First-principles data

crystal & space group & system & theory & remark & E_f [eV] \\
\hline
SrRuAlO6 & P312, #149 & neutral native Sr interstitial, relative to the pure elements, supercell of 27 atoms & HSE06 & doubtful: it includes the strain energy of another functional's geometry & -5.67 \\
I & P2/c & neutral Cu interstitial, 32-atom cell, from the pure elements & HSE06+D3(BJ) & doubtful: it includes the strain energy of another functional's geometry & 0.90 \\
Fe3PtNi4 & R-3m & neutral Fe-on-Pt antisite, 32-atom cell, from the pure elements & r2SCAN & - & 0.69 \\
GaB4P4Sb & I-4, #82 & neutral Ga antisite on the Sb site, relative to the pure elements, supercell of 40 atoms & r²SCAN-L & doubtful: it includes the strain energy of another functional's geometry & 1.48 \\
Ba2Pd6SiP & R-3m & neutral Pd vacancy, 30-atom cell, from the pure elements & SevenNet-0 (machine-learned potential) & - & 1.07 \\
RhPtAl2 & Cmmm, #65 & neutral vacant Rh site, relative to the pure elements, supercell of 32 atoms & PBEsol & - & 2.29 \\
Zr2Pt3PdSi4 & P-4m2, #115 & neutral native Pd interstitial, relative to the pure elements, supercell of 40 atoms & MS1 & doubtful: it includes the strain energy of another functional's geometry & 2.01 \\
VFe2Ni & P4/mmm, #123 & neutral H interstitial, relative to the pure elements, supercell of 32 atoms & r²SCAN+rVV10 & doubtful: it includes the strain energy of another functional's geometry & -0.01 \\
KYIn2Br6 & R3 & neutral Y-on-In antisite (site 2 of 2), 30-atom cell, from the pure elements & PBEsol & - & -0.06 \\
In4GaAsSb4 & R3m, #160 & neutral vacant Sb site (site 2 of 4), relative to the pure elements, supercell of 30 atoms & r2SCAN & - & 2.49 \\
TaNbC2 & P-1, #2 & neutral vacant C site (site 2 of 5), relative to the pure elements, supercell of 32 atoms & optB88-vdW & doubtful: it includes the strain energy of another functional's geometry & 0.52 \\
Y8ZnTe4Se3 & R-3m, #166 & neutral vacant Te site (site 1 of 2), relative to the pure elements, supercell of 32 atoms & PET-MAD-S 1.6 (machine-learned potential) & - & 4.10 \\
LuRhSn & P31m, #157 & neutral Rh antisite on the Sn site, relative to the pure elements, supercell of 27 atoms & HSE06 & doubtful: it includes the strain energy of another functional's geometry & 1.31 \\
Sc4BiAsSe2 & P2/m, #10 & neutral vacant As site, relative to the pure elements, supercell of 32 atoms & r2SCAN & - & 4.08 \\
K2RuBr6 & C2/m, #12 & neutral vacant K site, relative to the pure elements, supercell of 36 atoms & HSE06 & doubtful: it includes the strain energy of another functional's geometry & 4.77 \\
CrCoAl5 & P4/mmm, #123 & neutral vacant Al site (11-fold site), relative to the pure elements, supercell of 28 atoms & PBEsol & - & 2.10 \\
Mg4Pd3 & R-3, #148 & neutral Pd antisite on the Mg site (next to 7 Mg and 7 Pd), Mg-rich limit, 28-atom supercell & r2SCAN & - & 1.86 \\
CaMg2PAs & P3m1, #156 & neutral vacant Ca site, relative to the pure elements, supercell of 45 atoms & r2SCAN & - & 5.60 \\
Sc4SeS3 & Pm-3m, #221 & neutral vacant Se site, relative to the pure elements, supercell of 32 atoms & OFR2 & doubtful: it includes the strain energy of another functional's geometry & 3.40 \\
Cs4BeP2 & R-3m, #166 & neutral vacant Be site, relative to the pure elements, supercell of 28 atoms & mBEEF & - & 1.94 \\
HgGaAlS3Se & P1, #1 & neutral Se antisite on the Hg site, relative to the pure elements, supercell of 35 atoms & r²SCAN+rVV10 & - & 2.04 \\
Fe3CoPtNi3 & Fmmm, #69 & neutral vacant Pt site, relative to the pure elements, supercell of 32 atoms & BEEF-vdW & doubtful: it includes the strain energy of another functional's geometry & 1.61 \\
La2Rh3Co2B4 & Fmmm, #69 & neutral B antisite on the Co site, relative to the pure elements, supercell of 33 atoms & r2SCAN & - & 1.60 \\
PtAu & P4/nmm, #129 & neutral vacant Pt site, Pt-rich limit, 36-atom supercell & PET-OMAD-S (machine-learned potential) & - & 0.89 \\